Within r2SCAN meta-GGA, Ag3TiF7 in R3m is found to have an rms atomic displacement of silver per Cartesian direction at 0 K of 0.046 Å, an rms atomic displacement of titanium per Cartesian direction at 0 K of 0.041 Å and an rms atomic displacement of fluorine per Cartesian direction at 0 K of 0.067 Å.

Ti5CN4 in #166 was studied in r2SCAN meta-GGA, where its rms atomic displacement of titanium per Cartesian direction at 0 K equals 0.038 Å, its rms atomic displacement of carbon per Cartesian direction at 0 K equals 0.049 Å and its rms atomic displacement of nitrogen per Cartesian direction at 0 K equals 0.049 Å.

Fe6O7F5 in #5 was studied in r²SCAN+U, where its rms atomic displacement of iron per Cartesian direction at 0 K equals 0.039 Å, its rms atomic displacement of oxygen per Cartesian direction at 0 K equals 0.056 Å and its rms atomic displacement of fluorine per Cartesian direction at 0 K equals 0.060 Å.

Within r2SCAN meta-GGA, CaFe2PN in #63 is found to have an rms atomic displacement of calcium per Cartesian direction at 0 K of 0.045 Å, an rms atomic displacement of iron per Cartesian direction at 0 K of 0.040 Å, an rms atomic displacement of phosphorus per Cartesian direction at 0 K of 0.045 Å and an rms atomic displacement of nitrogen per Cartesian direction at 0 K of 0.054 Å.

Within r2SCAN meta-GGA, YF3 in #165 is found to have an rms atomic displacement of yttrium per Cartesian direction at 0 K of 0.036 Å and an rms atomic displacement of fluorine per Cartesian direction at 0 K of 0.061 Å.

K5AuO2I2 in #55 was studied in r²SCAN+rVV10, where its rms atomic displacement of potassium per Cartesian direction at 0 K equals 0.063 Å, its rms atomic displacement of gold per Cartesian direction at 0 K equals 0.036 Å, its rms atomic displacement of oxygen per Cartesian direction at 0 K equals 0.066 Å and its rms atomic displacement of iodine per Cartesian direction at 0 K equals 0.047 Å.

AgScZrSe4 in #74 was studied in r²SCAN+rVV10, where its rms atomic displacement of silver per Cartesian direction at 0 K equals 0.047 Å, its rms atomic displacement of scandium per Cartesian direction at 0 K equals 0.050 Å, its rms atomic displacement of zirconium per Cartesian direction at 0 K equals 0.044 Å and its rms atomic displacement of selenium per Cartesian direction at 0 K equals 0.043 Å.

NiPS in P213 was studied in r2SCAN meta-GGA, where its rms atomic displacement of nickel per Cartesian direction at 0 K equals 0.040 Å, its rms atomic displacement of phosphorus per Cartesian direction at 0 K equals 0.046 Å and its rms atomic displacement of sulfur per Cartesian direction at 0 K equals 0.046 Å.

Within r2SCAN meta-GGA, KAsF6 in #148 is found to have an rms atomic displacement of potassium per Cartesian direction at 0 K of 0.068 Å, an rms atomic displacement of arsenic per Cartesian direction at 0 K of 0.043 Å and an rms atomic displacement of fluorine per Cartesian direction at 0 K of 0.072 Å.

Ca2CrTaO6 in P21/c was studied in r²SCAN+U, where its rms atomic displacement of calcium per Cartesian direction at 0 K equals 0.048 Å, its rms atomic displacement of chromium per Cartesian direction at 0 K equals 0.035 Å, its rms atomic displacement of tantalum per Cartesian direction at 0 K equals 0.026 Å and its rms atomic displacement of oxygen per Cartesian direction at 0 K equals 0.055 Å.

AgPdCrO4 in #74 was studied in r²SCAN+U, where its rms atomic displacement of silver per Cartesian direction at 0 K equals 0.042 Å, its rms atomic displacement of palladium per Cartesian direction at 0 K equals 0.030 Å, its rms atomic displacement of chromium per Cartesian direction at 0 K equals 0.037 Å and its rms atomic displacement of oxygen per Cartesian direction at 0 K equals 0.052 Å.

LiLa2NbO6 in #14 was studied in r2SCAN meta-GGA, where its rms atomic displacement of lithium per Cartesian direction at 0 K equals 0.094 Å, its rms atomic displacement of lanthanum per Cartesian direction at 0 K equals 0.036 Å, its rms atomic displacement of niobium per Cartesian direction at 0 K equals 0.033 Å and its rms atomic displacement of oxygen per Cartesian direction at 0 K equals 0.059 Å.

ZnPdGaO4 in #12 was studied in r2SCAN meta-GGA, where its rms atomic displacement of zinc per Cartesian direction at 0 K equals 0.041 Å, its rms atomic displacement of palladium per Cartesian direction at 0 K equals 0.031 Å, its rms atomic displacement of gallium per Cartesian direction at 0 K equals 0.037 Å and its rms atomic displacement of oxygen per Cartesian direction at 0 K equals 0.053 Å.

Within r2SCAN meta-GGA, SrNp2F12 in #140 is found to have an rms atomic displacement of strontium per Cartesian direction at 0 K of 0.041 Å, an rms atomic displacement of neptunium per Cartesian direction at 0 K of 0.032 Å and an rms atomic displacement of fluorine per Cartesian direction at 0 K of 0.071 Å.

In2GaAs3 in #119 was studied in r²SCAN+rVV10, where its rms atomic displacement of indium per Cartesian direction at 0 K equals 0.041 Å, its rms atomic displacement of gallium per Cartesian direction at 0 K equals 0.045 Å and its rms atomic displacement of arsenic per Cartesian direction at 0 K equals 0.042 Å.

Ba2YFeO5 in #14 was studied in r²SCAN+U, where its rms atomic displacement of barium per Cartesian direction at 0 K equals 0.039 Å, its rms atomic displacement of yttrium per Cartesian direction at 0 K equals 0.035 Å, its rms atomic displacement of iron per Cartesian direction at 0 K equals 0.039 Å and its rms atomic displacement of oxygen per Cartesian direction at 0 K equals 0.065 Å.

Within r²SCAN+U+rVV10, CsNiI3 in #194 is found to have an rms atomic displacement of cesium per Cartesian direction at 0 K of 0.055 Å, an rms atomic displacement of nickel per Cartesian direction at 0 K of 0.051 Å and an rms atomic displacement of iodine per Cartesian direction at 0 K of 0.047 Å.

Within r2SCAN meta-GGA, YCo4B in #191 is found to have an rms atomic displacement of yttrium per Cartesian direction at 0 K of 0.039 Å, an rms atomic displacement of cobalt per Cartesian direction at 0 K of 0.040 Å and an rms atomic displacement of boron per Cartesian direction at 0 K of 0.058 Å.

Within r2SCAN meta-GGA, Sr3MnN3 in #63 is found to have an rms atomic displacement of strontium per Cartesian direction at 0 K of 0.041 Å, an rms atomic displacement of manganese per Cartesian direction at 0 K of 0.039 Å and an rms atomic displacement of nitrogen per Cartesian direction at 0 K of 0.062 Å.

Within r²SCAN+U, CrO in Cccm is found to have an rms atomic displacement of chromium per Cartesian direction at 0 K of 0.043 Å and an rms atomic displacement of oxygen per Cartesian direction at 0 K of 0.053 Å.

Within r²SCAN+U, double perovskite Ba2MnWO6 is found to have an rms atomic displacement of barium per Cartesian direction at 0 K of 0.036 Å, an rms atomic displacement of manganese per Cartesian direction at 0 K of 0.042 Å, an rms atomic displacement of tungsten per Cartesian direction at 0 K of 0.026 Å and an rms atomic displacement of oxygen per Cartesian direction at 0 K of 0.061 Å.

Within r2SCAN meta-GGA, Cu2ZnO4 in I41/a is found to have an rms atomic displacement of copper per Cartesian direction at 0 K of 0.036 Å, an rms atomic displacement of zinc per Cartesian direction at 0 K of 0.043 Å and an rms atomic displacement of oxygen per Cartesian direction at 0 K of 0.056 Å.

Zn2GaV3O8 in #148 was studied in r²SCAN+U, where its rms atomic displacement of zinc per Cartesian direction at 0 K equals 0.040 Å, its rms atomic displacement of gallium per Cartesian direction at 0 K equals 0.036 Å, its rms atomic displacement of vanadium per Cartesian direction at 0 K equals 0.037 Å and its rms atomic displacement of oxygen per Cartesian direction at 0 K equals 0.051 Å.

BaSr2O3 in #71 was studied in r2SCAN meta-GGA, where its rms atomic displacement of barium per Cartesian direction at 0 K equals 0.037 Å, its rms atomic displacement of strontium per Cartesian direction at 0 K equals 0.040 Å and its rms atomic displacement of oxygen per Cartesian direction at 0 K equals 0.066 Å.